Computed values

r2SCAN with HSE06 band edges run on 3C-SiC(001) with a VNi₂ overlayer (remark: this method failed its lab check) finished: n-SBH = 0.49 eV, p-SBH = 1.73 eV
r2SCAN with HSE06 band edges run on VSb2 on Si(001) (remark: this method failed its lab check) finished: n-SBH = 0.54 eV, p-SBH = 0.58 eV
r2SCAN+rVV10 with HSE06 band edges run on HfZrO₄(001) (P1̄) [baddeleyite (001)] with a NbC(100) (Fm3̄m) overlayer (remark: this method failed a lab check: a barrier's change between two metals on one substrate) finished: n-SBH = 1.26 eV, p-SBH = 4.11 eV
r2SCAN with HSE06 band edges run on Si(111) with a LuSi overlayer, with interfacial Ti (remark: this method failed its lab check) finished: n-SBH = 0.42 eV, p-SBH = 0.70 eV
r2SCAN with HSE06 band edges run on Ge(001) with an YGa₆ overlayer (remark: this method failed its lab check) finished: n-SBH = 0.35 eV, p-SBH = 0.30 eV
r2SCAN+rVV10 with HSE06 band edges run on YAlO₃(100) covered by Ir(111) finished: n-SBH = 3.80 eV
r2SCAN+rVV10 with HSE06 band edges run on GaN(101̄0) covered by RuAl(110) finished: n-SBH = 1.45 eV
r2SCAN+rVV10 with HSE06 band edges run on PtP₂(100) (Pa3̄) with a Cu₂GeTe₃(010) (Imm2) overlayer (remark: this method failed a lab check: a barrier's change between two metals on one substrate) finished: n-SBH = 0.98 eV, p-SBH = 0.78 eV
r2SCAN with HSE06 band edges run on InAlAs₂(001) with an YAs overlayer (remark: this method failed a lab check: a barrier's change between two contacts on one III–V crystal; this method failed a lab check: a barrier's change between two nitrides or other such compounds on Si or Ge) finished: n-SBH = 0.51 eV, p-SBH = 0.85 eV
r2SCAN+rVV10 with HSE06 band edges run on polar orthorhombic hafnia-type ZrO₂(210) covered by Au(001) finished: n-SBH = 2.63 eV [measured: Au on ZrO2: Schottky barrier for electrons = 3.5 eV (ALD film on (100) Si, internal photoemission)]
r2SCAN+rVV10 with HSE06 band edges run on TiN(110)/monolayer WSe₂ contact (remark: this method failed a lab check: a barrier's change between two contacts, against spectra) finished: n-SBH = 0.429 eV, p-SBH = 1.321 eV
r2SCAN+rVV10 with HSE06 band edges run on P6/mmm SrAg5(0001) on Fm-3m CaF2(111) (remark: this method failed a lab check: a barrier's change between two metals on one substrate) finished: n-SBH = 2.56 eV, p-SBH = 6.94 eV
r2SCAN with HSE06 band edges run on NbB on AlGaSb2(001) (remark: this method failed its lab check) finished: n-SBH = 0.54 eV, p-SBH = 0.30 eV
r2SCAN with HSE06 band edges run on CdZnTe₂(001) with a PdSn₄ overlayer (remark: this method failed its lab check) finished: n-SBH = 0.73 eV, p-SBH = 0.75 eV
r2SCAN with HSE06 band edges run on Rh2Si on Ga2AsP(001) (remark: this method failed a lab check: a barrier's change between two contacts on one III–V crystal; this method failed a lab check: a barrier's change between two nitrides or other such compounds on Si or Ge) finished: n-SBH = 1.09 eV, p-SBH = 0.72 eV
r2SCAN+rVV10 with HSE06 band edges run on Ti-terminated PbTiO₃(100) covered by Tl(0001) finished: n-SBH = 0.64 eV
r2SCAN with HSE06 band edges run on Ge(111) with a Rh₂Sb overlayer (remark: this method failed its lab check) finished: n-SBH = 0.71 eV, p-SBH = -0.06 eV
r2SCAN+rVV10 with HSE06 band edges run on polar orthorhombic hafnia-type HfO₂(110) covered by CuPd(110) finished: n-SBH = 3.16 eV
r2SCAN+rVV10 with HSE06 band edges run on NaBiO₃(0001) (R3̄) with a Ti(101̄0) (P6₃/mmc) overlayer (remark: this method failed a lab check: a barrier's change between two metals on one substrate) finished: n-SBH = -0.63 eV, p-SBH = 3.27 eV
r2SCAN with hybrid band edges run on amorphous Y0.8Pr0.2O1.5 on monolayer MoS2 (remark: a learned potential made the glass; this method failed its lab check; 4f levels left out) finished: CBO (insulator − the semiconductor) = 3.466 eV, VBO (semiconductor − the insulator) = -0.124 eV
r2SCAN with hybrid band edges run on 4H-SiC/Zr₀.₉La₀.₁O₁.₉₅ interface (remark: a learned potential made the glass; this method failed a lab check: barrier for electrons) finished: CBO (insulator − the semiconductor) = 0.272 eV
r2SCAN with HSE06 band edges run on β-Ga₂O₃(100) with an α-FeSi₂ overlayer (remark: this method failed its lab check) finished: n-SBH = 0.12 eV, p-SBH = 4.07 eV
r2SCAN with HSE06 band edges run on VRh on GaN(000-1) (remark: this method failed its lab check) finished: n-SBH = 0.30 eV, p-SBH = 2.85 eV
r2SCAN with HSE06 band edges run on Ge(111) with a ZrIr₂ overlayer (remark: this method failed its lab check) finished: n-SBH = 0.47 eV, p-SBH = 0.19 eV
r2SCAN with hybrid band edges run on amorphous Ga0.7Ta0.3O1.54N0.17 on SiGe (remark: a learned potential made the glass; this method failed its lab check) finished: CBO (insulator − the semiconductor) = 0.481 eV, VBO (semiconductor − the insulator) = 3.615 eV
r2SCAN+rVV10 with HSE06 band edges run on Cmcm LaRh(001) on Pnma MoO3(100) (remark: this method failed a lab check: a barrier's change between two metals on one substrate) finished: n-SBH = 0.17 eV, p-SBH = 3.03 eV
r2SCAN with HSE06 band edges run on MoIr on GaSb(110) (remark: this method failed its lab check) finished: n-SBH = 0.25 eV, p-SBH = 0.29 eV
r2SCAN+rVV10 with HSE06 band edges run on WO₃(001) (P4/nmm) with a NdZn(100) (Pm3̄m) overlayer (remark: this method failed a lab check: a barrier's change between two metals on one substrate; 4f levels left out) finished: n-SBH = -1.01 eV, p-SBH = 2.67 eV
r2SCAN with HSE06 band edges run on Si(001) with a Ru₂Si overlayer, with interfacial La (remark: this method failed its lab check) finished: n-SBH = 0.16 eV, p-SBH = 0.96 eV
r2SCAN with HSE06 band edges run on SiGe(001) with a ZrW₂ overlayer (remark: this method failed its lab check) finished: n-SBH = 0.51 eV, p-SBH = 0.53 eV
r2SCAN+rVV10 with HSE06 band edges run on Sr-terminated SrHfO₃(101) covered by Ta(110) finished: n-SBH = 1.24 eV
r2SCAN with hybrid band edges run on GaN/Hf₂Nb₂O₉ interface (remark: a learned potential made the glass; this method failed a lab check: barrier for electrons) finished: CBO (insulator − the semiconductor) = 1.135 eV